Within a collision-limit estimate on CCSD(T)//PBE0-D3(BJ), the gas-phase reaction TaCl4(dmae) → TaCl4 + dmae (dmae: 2-dimethylaminoethoxo) (remark: not checked against measurements) is found to have an upper limit of log10 k∞ (k∞ in s⁻¹) at 200 °C of -33.2, an upper limit of log10 k∞ (k∞ in s⁻¹) at 300 °C of -23.7 and an upper limit of log10 k∞ (k∞ in s⁻¹) at 400 °C of -17.1.

the gas-phase reaction BH2(OMe) → BH(OMe) + H was studied in a collision-limit estimate on r2SCAN-D4//PBE0-D3(BJ) (remark: not checked against measurements), where its upper limit of log10 k∞ (k∞ in s⁻¹) at 200 °C equals -29.0, its upper limit of log10 k∞ (k∞ in s⁻¹) at 300 °C equals -21.0 and its upper limit of log10 k∞ (k∞ in s⁻¹) at 400 °C equals -15.3.

Within a collision-limit estimate on r2SCAN-D4//PBE0-D3(BJ), the gas-phase reaction Co(acac)3 → Co(acac)2 + acac (acac: acetylacetonato) (remark: not checked against measurements; the functionals disagree widely) is found to have an upper limit of log10 k∞ (k∞ in s⁻¹) at 200 °C of -4.1, an upper limit of log10 k∞ (k∞ in s⁻¹) at 300 °C of 0.7 and an upper limit of log10 k∞ (k∞ in s⁻¹) at 400 °C of 4.1.

Within a collision-limit estimate on ωB97M(2)//PBE0-D3(BJ), the gas-phase reaction Ti(OMe)3(OiPr) → Ti(OMe)2(OiPr) + OMe (remark: not checked against measurements) is found to have an upper limit of log10 k∞ (k∞ in s⁻¹) at 200 °C of -23.2, an upper limit of log10 k∞ (k∞ in s⁻¹) at 300 °C of -15.6 and an upper limit of log10 k∞ (k∞ in s⁻¹) at 400 °C of -10.3.